Computed values

formula, case, theory, remark, nearest C neighbour distance from the Ni solute [Å], nearest Si neighbour distance from the Ni solute [Å], nearest Mo neighbour distance from the Ni solute [Å], Q_Bader(Ni solute) [e], Hirshfeld magnetic moment on the Ni solute atom [μB], Ni solute Voronoi volume [Å³]
Ni at the Mo(110)/Si-terminated 3C-SiC(111) coincidence interface, "most energetically favourable site, 1 impurity atom per 0.84 nm², cell matching 6:5, misorientation 19.5°, strain on SiC 2.3%/0.2%", r²SCAN, "an idealized interface, with no sites tried inside the SiC", 2.33, 2.40, 2.44, -0.28, 0.00, 15.7